Computed values

Compound	Symmetry	System	Functional	Remark	Dipolar hyperfine parameter T for ⁶¹Ni (A∥ = A_iso + 2T) [MHz]
monoclinic HfO2	P21/c	interstitial Ni, charge -1, spin 1/2, about C1 symmetry, nucleus: Ni with 3 O at 1.94 to 2.14 Å and 5 Hf at 2.56 to 2.71 Å, part of the defect and with the most spin	PBEsol on HSE06 geometries	transition-metal guests' couplings missed their lab check; this charge is never the stable one; the orbital term is left out, and may be large	30.1
wurtzite GaN	P63mc, No. 186	Ni-for-Ga substitution, charge -1, spin 1, about C1 symmetry, nucleus: Ni with 4 N at 2.01 to 2.03 Å, part of the defect and with the most spin	PBEsol on HSE06 geometries	transition-metal guests' couplings missed their lab check; the orbital term is left out, and may be large	15.8